Simulation summary

At the r²SCAN level, Ag2CuSbTe4 in No. 121 (uniaxial [100] strain of +2%) shows an electronic density of states near the Fermi level (within about 0.2 eV) of 0.359 states/eV per atom, an energy difference ΔE with respect to the unstrained lattice of 0.966 meV/atom and a σ (uniaxial, tension positive) of 0.493 GPa. According to PBEsol, VFeF6 in No. 148 (biaxially strained by +2% in the (0001) plane, cell otherwise fixed) has a net magnetization of 0.38 μB/atom.